Calculated properties

| Crystal | Space group | System | Theory | Surface energy [J/m²] |
|---|---|---|---|---|
| CsH2AsO4 (caesium dihydrogen arsenate) | Fdd2, orthorhombic | (100) slab | r2SCAN+rVV10 | 0.36 |
| CaMg2P2 (0001) | P-3m1, trigonal | - | r2SCAN+rVV10 | 0.88 |
| AsS2 (12-1) | P2_1, monoclinic | - | r2SCAN+rVV10 | 0.24 |
| Be2Si2As3P (110) | C2, monoclinic | - | r2SCAN | 1.13 |
| Cd5TeS4 | I-4 | (210) surface | r2SCAN+rVV10 | 0.52 |
| Li2AgF5 | C2/c | (100) surface | r2SCAN | 0.26 |
| HfMnGe (101) | Pnma, orthorhombic | - | r2SCAN | 2.12 |
| GeI2Cl2 (11-1) | C2/c, monoclinic | - | r2SCAN+rVV10 | 0.09 |
| Co2Al9 (10-2) | P2_1/c, monoclinic | without spin polarization | r2SCAN | 1.52 |
| γ-elemental boron (102) | - | - | r2SCAN | 2.58 |
| Ti3NbC4 (010) | Cmmm, orthorhombic | - | r2SCAN | 1.68 |
| V8Ga | R-3 | (11-20) surface | r2SCAN | 2.49 |